At the r²SCAN level, AlP:Mg (F-43m, N_Mg = 7.6×10²⁰ cm⁻³, 3.12% of Al sites) (periodic dopants in charge state q = 0, undoped lattice parameters from r2SCAN, w/o SOC) (remark: not checked against measurements) shows a number of free holes per dopant atom of 1. According to r²SCAN, Si₃Ge in the P-4m2 structure with 6.25% substitution of Ge by Zn (7.5×10²⁰ cm⁻³) (non-SOC calculation, ordered alloy host at its undoped r2SCAN lattice constants, periodic neutral impurity array) (remark: not checked against measurements) has a number of free holes per dopant atom of 2. According to r²SCAN, AlAs:Zn (F-43m, N_Zn = 3.4×10²⁰ cm⁻³, 1.56% of Al sites) (periodic dopants in charge state q = 0, undoped lattice parameters from r2SCAN, w/o SOC) (remark: not checked against measurements) has a number of free holes per dopant atom of 1. According to TASK on r2SCAN geometries, ZnTe:P (F-43m, N_P = 2.8×10²⁰ cm⁻³, 1.56% of Te sites) (periodically arranged neutral impurities, cell dimensions from r2SCAN+rVV10 for the undoped crystal, no spin-orbit interaction) (remark: not checked against measurements) has a number of free holes per dopant atom of 1.